DFT results

## Ag5MgCa (I-4m2, No. 119)
r2SCAN+D3(BJ)-ATM+SOC results
calculated electronic band gap: 0.00 eV

## In6Zr5Y(001) slab (Immm, No. 71), 13.4 Å film
DFT-r2SCAN results
calculated electronic band gap: 0.00 eV

## MgPd5Al4 (P4/mmm), (110) surface, 4.3 Å film
DFT-HSE06 results
calculated electronic band gap: 0.00 eV

## KGaSe2 (C2/c), (001) surface, 5.4 Å film
DFT-HSE06 results
calculated electronic band gap: 3.45 eV

## VNb5 (C2/m, No. 12)
r2SCAN-L results
calculated electronic band gap: 0.00 eV

## Zr3Au2Zn4, (001) film, about 14 Å thick ({10-11} on the underlying hexagonal axes), with Mg for the outermost Zn
HSE12s results
calculated electronic band gap: 0.00 eV

## InPd2BaGe (P4/nmm, No. 129)
DFT-PBEsol results
calculated electronic band gap: 0.00 eV

## Mo3V2Nb4(10-10) slab (P-3m1, No. 164), 11.6 Å film
DFT-PBEsol results
calculated electronic band gap: 0.00 eV

## SrPtAl6 (P4/mmm)
HSEsol+SOC results
calculated electronic band gap: 0.00 eV

## AlNiRuMn (F-43m, No. 216)
DFT-HSE06 results
calculated electronic band gap: 0.00 eV

## Rb2AgAuH6 (I4/mmm), (100) surface, 5.8 Å film
DFT-HSE06 results
calculated electronic band gap: 3.93 eV

## CaAg2GeSi (I4mm)
HSE03 results
calculated electronic band gap: 0.00 eV

## AlAu8(101) slab (I4/mmm, No. 139), 14.4 Å film
HSEsol results
calculated electronic band gap: 0.00 eV

## Zn3HgSSe3 (Pm)
PBE0-1/3 results
calculated electronic band gap: 2.86 eV

## CV2(110) slab (Pbcn, No. 60), 7.1 Å film
DFT (LDA) results
calculated electronic band gap: 0.00 eV
expt.: bulk VC0.5 (alloy, orthorhombic, Pbcn): band gap = 0 eV (a metal, no gap)

## MgSrBaS2I2 (I4mm, No. 107)
DFT-HSE06 results
calculated electronic band gap: 3.22 eV